Ti at the Σ17 (530)[001] symmetric tilt grain boundary in bcc Mo, substituting for Mo 1.9 Å from the boundary plane, one solute atom per 0.87 nm² | r²SCAN (remark: this method missed its lab check) | E$_{seg}$ relative to a substitutional site in bulk Mo (negative if bound): 0.19 eV